Na4Dy3PuS8 in R-3m; r²SCAN shifted to the HSE06 gap (remark: 4f levels left out); computed absorption onset energy minus bandgap: 0.30 eV; direct absorption onset at α = 10 μm⁻¹: 4.13 eV; direct-transition absorption coefficient α(589 nm): 0.00 per μm; maximum theoretical PV efficiency for a 0.5-micrometer-thick absorber (direct absorption only): 9.7 %
IrY$_3$Na$_3$O$_8$ in R-3m, rhombohedral; r²SCAN shifted to the HSE06 gap; computed absorption onset energy minus bandgap: 0.14 eV; direct absorption onset at α = 10 μm⁻¹: 2.72 eV; direct-transition absorption coefficient α(589 nm): 0.73 per μm; maximum theoretical PV efficiency for a 0.5-micrometer-thick absorber (direct absorption only): 9.9 %
SnS in P3m1; r²SCAN+rVV10 shifted to the HSE06 gap; computed absorption onset energy minus bandgap: 1.34 eV; direct absorption onset at α = 10 μm⁻¹: 2.51 eV; direct-transition absorption coefficient α(589 nm): 1.2 per μm; maximum theoretical PV efficiency for a 0.5-micrometer-thick absorber (direct absorption only): 4.7 %
BiGaBa in P3m1, trigonal; r²SCAN+rVV10 shifted to the HSE06 gap; computed absorption onset energy minus bandgap: 0.32 eV; direct absorption onset at α = 10 μm⁻¹: 0.74 eV; direct-transition absorption coefficient α(589 nm): 54 per μm; maximum theoretical PV efficiency for a 0.5-micrometer-thick absorber (direct absorption only): 8.8 %